Simulation summary

trigonal CaScCu2Ga2 (11-20) (space group P-3m1, #164), 4.3 Å film / vdW-DF (remark: doubtful: it includes the strain energy of another functional's geometry) / surface energy 1.29 J/m^2
monoclinic nickel metasilicate (NiSiO3) (space group C2/c, #15), (001) facet, 9.7 Å film / BEEF-vdW (remark: doubtful: it includes the strain energy of another functional's geometry) / surface energy 1.04 J/m^2